First-principles data

DD-PBE0 on HSE06 geometries run on HfZrO4 in Pc, C on O's site next to Ga on Hf's site, polar orthorhombic phase, Hf and Zr in alternate (001) planes, charge 0, spin 1/2, on the O site with 2 Hf and 1 Zr at a mean 2.11 Å, about C1 symmetry, nucleus: Zr with 7 O at 2.03 to 2.83 Å and 1 C at 2.31 Å, 2.31 Å from the atom with the most spin (remark: this charge is never the stable one; the isotropic part lacks core polarization) finished: axial ⁹¹Zr hyperfine coupling b (A∥ = a + 2b) = -0.62 MHz
PBEsol on HSE06 geometries run on monoclinic ZrO2 in P2_1/c, complex of a chlorine substitutional on oxygen and a vacancy on the oxygen sublattice, charge 0, spin 1/2, on the O site with 3 Zr at a mean 2.09 Å and the O site with 3 Zr at a mean 2.09 Å, about C1 symmetry, nucleus: Zr with 7 O at 2.07 to 2.27 Å, 3.09 Å from the atom with the most spin (remark: hardly checked against measurements for such a metal; the orbital term is left out, and may be large; the isotropic part lacks core polarization) finished: axial ⁹¹Zr hyperfine coupling b (A∥ = a + 2b) = -6.92 MHz